Calculated properties

HfCrN₂ in P6̄ was studied in WC, where its average DOS within approximately ±0.4 eV of the Fermi level equals 0.455 states/eV per atom.

Within DFT-PBE, Sn3Si3C4Ge2 in P3m1 (at 20 GPa) is found to have an average DOS within approximately ±0.4 eV of the Fermi level of 0.147 states/eV per atom.

Ge₈Si₇C in Cm (-2.4% uniaxial strain along [001], other dimensions held) was studied in PBE+D3, where its average DOS within approximately ±0.4 eV of the Fermi level equals 0.081 states/eV per atom.

TaW₂MoS₈ in Pmm2 (on the lattice of TaW2MoSe8) was studied in rev-vdW-DF2, where its average DOS within approximately ±0.4 eV of the Fermi level equals 0.269 states/eV per atom.

YBCO (YBa2Cu3O7) (+2% uniaxial strain along [100]) was studied in DFT-PBEsol (remark: doubtful), where its average DOS within approximately ±0.4 eV of the Fermi level equals 0.388 states/eV per atom and its E_strained − E_unstrained equals 1.858 meV atom⁻¹.

MnFe₂Pd₉ in P4/mmm (on the lattice of MnFe2Ni9) was studied in DFT-PBE, where its average DOS within approximately ±0.4 eV of the Fermi level equals 0.865 states/eV per atom, its spin polarisation of the electronic states near the Fermi level equals -17.45 % and its highest spin magnetic moment among all atomic sites equals 3.313 μB.

TiRuCo₂Si₈ in P2/m (at 4 GPa) was studied in vdW-DF-cx, where its average DOS within approximately ±0.4 eV of the Fermi level equals 0.347 states/eV per atom.

ordered Nb₀.₅Ta₀.₅MoS₄ in P6̄m2 was studied in LDA (VWN) (remark: doubtful), where its average DOS within approximately ±0.4 eV of the Fermi level equals 0.343 states/eV per atom.

NbSnS4 in P2/m (on the lattice of VSnS4) was studied in DFT-PBE, where its average DOS within approximately ±0.4 eV of the Fermi level equals 0.346 states/eV per atom.

Within DFT-PBE, rock-salt lanthanum monosulfide in Fm3̄m is found to have an average DOS within approximately ±0.4 eV of the Fermi level of 0.533 states/eV per atom.

W2CrO9 in P4/mmm (on the lattice of W2MoO9) was studied in DFT-PBEsol, where its average DOS within approximately ±0.4 eV of the Fermi level equals 0.373 states/eV per atom, its spin polarisation of the electronic states near the Fermi level equals -13.37 % and its highest spin magnetic moment among all atomic sites equals 0.147 μB.

Within DFT-PBE, RuNi3Si8 in C2/m is found to have an average DOS within approximately ±0.4 eV of the Fermi level of 0.218 states/eV per atom.

Within revTPSS, ordered Ge₁.₂₅Si₀.₇₅C in Pm is found to have an average DOS within approximately ±0.4 eV of the Fermi level of 0.075 states/eV per atom.

Within DFT-PBE, Ba₂YTi₃O₈ in P4/mmm (+4.5% shear strain between [001] and [100]) is found to have an average DOS within approximately ±0.4 eV of the Fermi level of 0.321 states/eV per atom, an E_strained − E_unstrained of 6.288 meV atom⁻¹ and a tangential stress of 3.417 GPa.

Ga2AsI in P3m1 (on the lattice of Ga2PI) was studied in rVV10 (remark: doubtful), where its average DOS within approximately ±0.4 eV of the Fermi level equals 0.216 states/eV per atom.

VSi in F4̄3m was studied in DFT-r2SCAN, where its average DOS within approximately ±0.4 eV of the Fermi level equals 1.176 states/eV per atom, its spin polarisation of the electronic states near the Fermi level equals 69.38 %, its highest spin magnetic moment among all atomic sites equals 1.004 μB and its energy per atom referenced to the Cmmm structure equals 1340 meV atom⁻¹.